Computed values

Crystal; Symmetry; Case; Functional; Remark; Result
gaseous ZnEt2(NH3)⁺; -; doublet, cation of: amminediethylzinc; ωB97X-D3(BJ); -; zero-point energy 4.526 eV
wurtzite AlN; P63mc; Cl on N's site, charge -1, spin 1/2, about Cs symmetry, nucleus: Cl with 4 Al at 2.10 to 2.36 Å, part of the defect, 2.31 Å from the atom with the most spin; HSE06; -; "net spin on the atom (in its Voronoi cell) 0.071 electrons; net p spin on the atom (in its PAW sphere) 0.023 electrons; net d spin on the atom (in its PAW sphere) 0.017 electrons"
Rb + Sr system (two neutral atoms in free space); -; lowest electronic state found, interaction energy divided by the bare nuclear Coulomb repulsion; scalar-relativistic r²SCAN; not checked against measurements; "screening function (0.7 Å apart) 0.0244; screening function (0.8 Å apart) 0.0177; screening function (0.9 Å apart) 0.0132; screening function (1 Å apart) 0.0100; screening function (1.1 Å apart) 0.00768; screening function (1.2 Å apart) 0.00591"
bare InP(110); -; "O atom (bonded to C, and to In of the surface; accepting an H bond from O) of intact adsorbed acetylacetone (enol), coverage 0.68 per nm²"; r²SCAN on r²SCAN+rVV10 geometries; -; Bader charge of O (ground state) -1.24 e
MoCl2* → MoCl* + Cl* on Mo(110); -; -; harmonic transition-state theory on RPBE//rev-vdW-DF2; -; "log10 of the forward rate constant in s⁻¹ (200 °C) 7.7; log10 of the forward rate constant in s⁻¹ (300 °C) 8.6; log10 of the forward rate constant in s⁻¹ (400 °C) 9.2; log10 of the backward rate constant in s⁻¹ (300 °C, per site at unit coverages) 9.5"
sapphire (Al2O3); -; Rh replacing Al, spin magnetic moments of 0 and 1 μB in charge states 0 and -1, respectively; DD-r²SCAN; -; "mass-weighted displacement ΔQ between the charge states (0/-1) 1.57 amu^½ Å; largest displacement of an atom between the charge states (0/-1) 0.19 Å"
bare Cu(111) versus methylated amorphous SiO2 (a model of SiOCH), with 2.8 Si-CH3 and 1.4 OH per nm²; -; "initial uptake of dicarbonyl(cyclopentadienyl)(ethyl)ruthenium after the inhibitor (dimethylamino)trimethylsilane (100 Pa; a layer with a one-molecule gap in each cell wherever it stays, which leaves SiOCH with none), precursor at 10 Pa"; transition-state theory on optB88-vdW//r²SCAN+rVV10 (no better than guessing on published processes); "r2SCAN+rVV10 missed its lab check on sticking probabilities; first steps on ideal surfaces, not a film's selectivity; one patch of a glass that a learned potential made; the limits are for a further step that takes 1 s or no time; the slab may have a lower form; this approach missed its lab check on selectivity; uptake on Cu(111) may be too low"; "lower limit of log10 of the uptake rate on Cu(111) over that on SiOCH (150 °C) 3.3; lower limit of log10 of the uptake rate on Cu(111) over that on SiOCH (250 °C) 1.6; lower limit of log10 of the uptake rate on Cu(111) over that on SiOCH (350 °C) -0.7; upper limit of log10 of the uptake rate on Cu(111) over that on SiOCH (150 °C) 8.2; upper limit of log10 of the uptake rate on Cu(111) over that on SiOCH (250 °C) 5.6; upper limit of log10 of the uptake rate on Cu(111) over that on SiOCH (350 °C) 4.0"
rock salt AlN with Zn on 4.17% of the cation sites and V on 2.08% of the cation sites; -; stress-free, one quasi-random Al45Zn2VN48 cell; LDA; the same calculation in r2SCAN+rVV10 missed its lab check; energy relative to the wurtzite phase 211.0 meV per formula unit
amorphous SiO2 with 4.1 OH per nm²; -; "reaction O-H* + MoCl5 → O-MoCl4* + HCl at a full inhibitor layer of methanesulfonic acid (bound by MeSO3H + OH* → CH3SO3* + H2O; 3.4 per nm²), 1.45 nm² cell, gas at 10 Pa"; transition-state theory on HSE06-D3(BJ)//r²SCAN+rVV10; "not checked against measurements; a higher saddle may lie on the way; one patch of a glass that a learned potential made; the slab has a lower form; with estimated vibrations"; "log10 of the net rate per site in s⁻¹, ignoring competing reactions (250 °C) -20.4; log10 of the net rate per site in s⁻¹, ignoring competing reactions (400 °C) -16.0; log10 of the net rate per site in s⁻¹, ignoring competing reactions (550 °C) -13.1"
amorphous In-Ga-Zn oxide (In:Ga:Zn = 1:2:1); -; "O atom (bonded to 1 Ga and 2 Zn; 3.64 Å from the defect) at an O vacancy (charge 0; the missing O was bonded to 1 In, 2 Ga and 1 Zn; nearest metals In at 1.4 Å, Ga at 1.8 Å, Zn at 2.5 Å, Ga at 2.5 Å and Ga at 3.5 Å)"; HSE06 on r²SCAN geometries; "such values missed their lab check; a learned potential made the glass"; quadrupole coupling C_Q of ¹⁷O 5.76 MHz
free-standing (101) slab of polar orthorhombic (Pca21) HfO2 with 8 cation layers; -; c-axis polarization, 4 H2O added to each side of the slab, in-plane cell area 36 Å²; one-shot HSE06 on r²SCAN+rVV10 orbitals and geometries; "not checked against measurements; it may have no barrier to the lower form; some molecules are loosely bound and turn easily; sensitive to the arrangement of H; only metastable; the k-mesh can miss a band edge"; "ionisation energy (polarization's positive face) 5.41 eV; ionisation energy (polarization's negative face) 7.66 eV; electron affinity (polarization's positive face) 1.06 eV; electron affinity (polarization's negative face) 3.31 eV; calculated band gap (counting any surface states) 4.35 eV"
one Ca atom on a perfect, vacancy-free 1T-HfS2 ML sheet (freestanding); -; -; r²SCAN+rVV10; this method missed its lab check; "binding energy (at its deepest site, against the free atom, positive if bound) 3.68 eV; energy relative to bulk Ca (at its deepest site) -1.44 eV"
bare ruthenium(0001); -; bis(diethylamino)silane adsorbed, cell footprint 1.57 nm², gas pressure set to 10 Pa; transition-state theory on rev-vdW-DF2//r²SCAN+rVV10; this method missed its lab check on desorption; log10 of the equilibrium fractional coverage by the intact molecule, ignoring reactions (250 °C) -3.0
an antiparallel bilayer of HfSe2 on GaSe with its upper layer shifted 5/12 of the cell's long diagonal from AbbA AcB stacking; -; sites lettered from the bottom, anions in capitals, strained to a common lattice, AbbA BaC is at 1/3; r²SCAN+rVV10; not checked against measurements; "energy relative to AbbA BaC stacking 5.54 meV per unit cell; interlayer spacing between the facing atomic planes 3.327 Å; electrostatic potential step (vacuum above minus below) -21.3 mV"
molybdenum silicide Mo3Si; Pm-3n, No. 223; (2 1 1) surface, outer planes as cut: Mo2/Mo2/Mo2Si2/Mo2 at depths of 0.0/1.0/1.5/2.0 Å; rev-vdW-DF2; not checked against measurements; "surface energy (at mid-range chemical potentials) 3.34 J/m2; surface energy (Si-poor limit) 3.29 J/m2; surface energy (Si-rich limit) 3.38 J/m2"
nonpolar Pbcn phase of HfO2 with 12.5% cation-site La and 6.25% anion-site F substitution; -; fully relaxed, single Hf28La4O60F4 SQS; PBEsol; not checked against measurements; "shortest edge of the pseudocubic cell 5.006 Å; middle edge of the pseudocubic cell 5.251 Å; longest edge of the pseudocubic cell 5.700 Å"